Computed values

diamond-cubic Ge, substitutional Cr impurity (CrGe), M_tot = 2 μ_B at q = 0, M_tot = 3 μ_B at q = -1 / DFT (r2SCAN) (remark: may be a broken-symmetry spin state; this method missed its lab check) / transition level above valence band (0/-1) 0.32 eV / transition level below conduction band (0/-1) 0.13 eV; vs experiment: Ge (Fd-3m): defect level above the valence band 0.12 eV (for Cr, 300 K, acceptor)
monoclinic HfO2 in P21/c, interstitial Cu, net spin 1 μB at charge +2 and 0 μB at charge +1 / DFT (r2SCAN) (remark: this method missed its lab check) / transition level above valence band (+2/+1) 1.69 eV / transition level below conduction band (+2/+1) 2.89 eV
periclase (MgO), Ti at the Mg position (TiMg) / DD-RSH-CAM (remark: less sure for a partly filled d or f shell; a charge may not be stable; the host's gap may be too wide; this method missed its lab check) / transition level above valence band (0/-1) 8.52 eV / transition level below conduction band (0/-1) 0.01 eV
cubic Y2O3, complex of a native O interstitial and a native O interstitial (O_i–O_i), lowest-energy configuration for each charge state / DD-r2SCAN (remark: not checked against measurements) / transition level above valence band (+1/0) 1.48 eV / pressure coefficient of the transition level's height above the valence band (+1/0) -16 meV/GPa / pressure coefficient of the transition level's depth below the conduction band (+1/0) 45 meV/GPa
B adatom defect in free-standing monolayer MoS2 (2H phase) / rev-vdW-DF2 (remark: such values missed their lab check) / transition level above valence band (+2/+1) -0.59 eV / transition level below conduction band (+2/+1) 2.32 eV / transition level relative to the vacuum level (+2/+1) -6.75 eV
diamond cubic Si, Y in an interstitial position (Y_i), M_tot = 2 μ_B at q = +1, M_tot = 3 μ_B at q = 0 / HISS (remark: the spin is unsure; this method missed its lab check) / transition level above valence band (+1/0) 1.19 eV / transition level below conduction band (+1/0) 0.22 eV
zinc-blende CdS, Er at the Cd position (ErCd) / DD-RSH-CAM + a hydrogenic model with r2SCAN's band mass (remark: this method missed its lab check; 4f levels left out) / transition level above valence band (+1/0) 2.65 eV / transition level below conduction band (+1/0) 0.03 eV
alpha-GeSe in Pnma, Ta on Ge's site / DD-RSH-CAM (remark: spin-orbit coupling matters here, and is left out; less sure for a partly filled d or f shell; a charge may not be stable) / transition level above valence band (+3/+2) 0.21 eV / transition level below conduction band (+3/+2) 1.08 eV / transition level above valence band (+2/+1) 0.36 eV / transition level below conduction band (+2/+1) 0.93 eV / transition level above valence band (+1/0) 0.56 eV / transition level below conduction band (+1/0) 0.73 eV
hexagonal La2O3, F in an interstitial position (F_i) / DD-RSH-CAM (remark: a lower state may be missing; r2SCAN misplaces the host's 4f levels; the host's gap may be too wide; the guest may have taken a host atom's site; this method missed its lab check) / transition level above valence band (+1/-1) 2.47 eV / transition level below conduction band (+1/-1) 3.82 eV
substitutional Ga on the S site in freestanding GaS monolayer / r2SCAN+rVV10 (remark: the same atoms are lower as another defect; such values missed their lab check) / transition level above valence band (+2/+1) -0.51 eV / transition level below conduction band (+2/+1) 3.32 eV / transition level relative to the vacuum level (+2/+1) -7.00 eV / transition level above valence band (+1/0) 0.52 eV / transition level below conduction band (+1/0) 2.28 eV / transition level relative to the vacuum level (+1/0) -5.97 eV
Pt interstitial within a freestanding 1T-PtS2 monolayer / rev-vdW-DF2 (remark: the same atoms are lower as another defect; such values missed their lab check) / transition level above valence band (+1/0) 0.25 eV / transition level below conduction band (+1/0) 1.51 eV / transition level relative to the vacuum level (+1/0) -6.31 eV / transition level above valence band (0/-1) 1.75 eV / transition level below conduction band (0/-1) 0.02 eV / transition level relative to the vacuum level (0/-1) -4.82 eV
rutile GeO2 in P4_2/mnm, H at the O position (HO) / HSE06 + a hydrogenic model with r2SCAN's band mass (remark: the host's gap may be too narrow; this method missed its lab check) / transition level above valence band (+1/0) 3.78 eV / transition level below conduction band (+1/0) 0.02 eV
rhombohedral Sb2Te3 in R-3m, Ta at the Sb position (TaSb) / r2SCAN+rVV10 with HSE06 band edges (remark: an unsure finite-size correction; spin-orbit coupling matters here, and is left out; less sure for a partly filled d or f shell; a charge may not be stable; this method missed its lab check) / transition level above valence band (+2/+1) 0.30 eV / transition level below conduction band (+2/+1) 0.13 eV / transition level above valence band (+1/0) 0.43 eV / transition level below conduction band (+1/0) 0.01 eV
P on Se's site in free-standing monolayer 1T-HfSe2 / dielectric-dependent range-separated hybrid r2SCAN (remark: such values missed their lab check) / transition level above valence band (+2/+1) -0.06 eV / transition level below conduction band (+2/+1) 2.12 eV / transition level relative to the vacuum level (+2/+1) -6.56 eV / transition level above valence band (+1/-1) 0.49 eV / transition level below conduction band (+1/-1) 1.56 eV / transition level relative to the vacuum level (+1/-1) -6.00 eV
ordered In0.125Al0.875N in Cm, Ru in an interstitial position (Ru_i), alloy with an ordered atomic arrangement / G0W0 from r2SCAN + r2SCAN relaxation energies (remark: a lower state may be missing; less sure for a partly filled d or f shell; a charge may not be stable; the host's gap may be too narrow; not converged with the cell's size; not checked against measurements) / transition level above valence band (-1/-2) 4.76 eV
4H-SiC, Pt in an interstitial position (Pt_i) / G0W0 from r2SCAN + r2SCAN relaxation energies (remark: a lower state may be missing; spin-orbit coupling matters here, and is left out; less sure for a partly filled d or f shell; the host's gap may be too narrow; not converged with the cell's size; not checked against measurements) / transition level above valence band (+2/+1) 0.86 eV / transition level above valence band (+1/0) 1.15 eV
Sn_Mo in free-standing monolayer 2H-MoSe2 / hybrid DFT (HSE06) (remark: such values missed their lab check) / transition level above valence band (-1/-2) 1.87 eV / transition level below conduction band (-1/-2) 0.11 eV / transition level relative to the vacuum level (-1/-2) -3.85 eV
Cd_B in free-standing monolayer h-BN / r2SCAN+rVV10 (remark: such values missed their lab check) / transition level above valence band (+1/0) -0.22 eV / transition level relative to the vacuum level (+1/0) -6.27 eV / transition level above valence band (0/-1) 1.89 eV / transition level relative to the vacuum level (0/-1) -4.15 eV
m-ZrO2, Pd in an interstitial position (Pd_i) / r2SCAN with HSE06 band edges (remark: a lower state may be missing; less sure for a partly filled d or f shell; an unsure finite-size correction; a charge may not be stable; the host's gap may be too narrow) / transition level above valence band (+3/+2) 0.54 eV / transition level below conduction band (+3/+2) 4.67 eV
alpha-Al2O3, Ru at the Al position (RuAl), M_tot = 0 μ_B at q = -1, M_tot = 1 μ_B at q = -2 / hybrid DFT (HSE06) (remark: one charge is never the lowest (negative U)) / transition level above valence band (-1/-2) 7.83 eV / transition level below conduction band (-1/-2) 0.29 eV
N_Te in free-standing monolayer 2H-MoTe2 / r2SCAN+rVV10 (remark: such values missed their lab check) / transition level above valence band (+1/0) -0.12 eV / transition level below conduction band (+1/0) 1.29 eV / transition level relative to the vacuum level (+1/0) -5.20 eV / transition level above valence band (0/-1) 0.60 eV / transition level below conduction band (0/-1) 0.57 eV / transition level relative to the vacuum level (0/-1) -4.48 eV
O_i defect in amorphous In-Ga-Zn oxide, cation ratio In:Ga:Zn = 10:1:1, peroxide dumbbell when relaxed at charge 0, O–In 2.12 Å and O–Ga 2.15 Å at one end, O–In 2.17/2.18 Å at the other / DFT (r2SCAN) (remark: a learned potential made the glass; not checked against measurements, and a related check on crystals missed; one site in one model) / transition level above valence band (0/-2) 0.45 eV
Pb2ZrTiO6 in R3m, Mo on Ti's site / r2SCAN with HSE06 band edges (remark: less sure for a partly filled d or f shell; the host's gap is unsure) / transition level above valence band (+2/+1) 2.35 eV / transition level below conduction band (+2/+1) 1.52 eV
YAG (Al5Y3O12) in Ia-3d, Sn at the Y position (SnY) / r2SCAN with HSE06 band edges (remark: the host's gap may be too narrow; this method missed its lab check) / transition level above valence band (+1/-1) 3.98 eV / transition level below conduction band (+1/-1) 2.27 eV